Computed values

[PBEsol+DMFT] fluorite-type PtSn2, Mo substitutional on Sn, 1-in-16 replacement: maximum PM-phase persistent d-shell moment = 1.033 μ_B, max. instantaneous d moment = 2.128 μ_B
[PBEsol+DMFT] stannite Cu2MnSnSe4: maximum PM-phase persistent d-shell moment = 4.480 μ_B, max. instantaneous d moment = 4.525 μ_B
[PBEsol+DMFT] Sc3Co2Pd (space group P4/mmm, tetragonal), neutral Co-on-Pd antisite defect, 24-site supercell: maximum PM-phase persistent d-shell moment = 0.354 μ_B, max. instantaneous d moment = 1.457 μ_B
[PBEsol+DMFT] L12 TiPt3 (space group Pm-3m, cubic), Au substitutional on Ti, doped with 25% gold: maximum PM-phase persistent d-shell moment = 0.000 μ_B, max. instantaneous d moment = 1.551 μ_B
[PBEsol+DMFT] Ti3AlO (space group Cmcm, orthorhombic): maximum PM-phase persistent d-shell moment = 0.180 μ_B, max. instantaneous d moment = 1.631 μ_B, quasiparticle mass enhancement 1/Z = 1.244
[PBEsol+DMFT] stannite-type Cu2HgSiTe4, Ru substitutional on Cu, 1-in-8 replacement: maximum PM-phase persistent d-shell moment = 1.456 μ_B, max. instantaneous d moment = 1.905 μ_B
[PBEsol+DMFT] hcp Co, (0001) surface, 17.9 Å thick film: maximum PM-phase persistent d-shell moment = 0.932 μ_B, max. instantaneous d moment = 1.671 μ_B, quasiparticle mass enhancement 1/Z = 2.162
[PBEsol+DMFT] SrRhBi (space group P2_1/m, monoclinic), (100) surface, 10.9 Å thick film: maximum PM-phase persistent d-shell moment = 0.050 μ_B, max. instantaneous d moment = 1.097 μ_B, quasiparticle mass enhancement 1/Z = 1.089
[PBEsol+DMFT] NaNiAsO4 (space group R-3): maximum PM-phase persistent d-shell moment = 1.869 μ_B, max. instantaneous d moment = 1.905 μ_B
[PBEsol+DMFT] Ca2Nb3O8 (space group C2/m, monoclinic), neutral missing Nb atom (site 2 of 2), 26-site supercell: maximum PM-phase persistent d-shell moment = 0.243 μ_B, max. instantaneous d moment = 1.409 μ_B
[PBEsol+DMFT] MnFeGa (space group I4mm), neutral Mn-on-Ga antisite, 27-atom cell: maximum PM-phase persistent d-shell moment = 2.781 μ_B, max. instantaneous d moment = 3.119 μ_B
[PBEsol+DMFT] TaFePt2 (space group P4/mmm, tetragonal): maximum PM-phase persistent d-shell moment = 0.817 μ_B, max. instantaneous d moment = 1.930 μ_B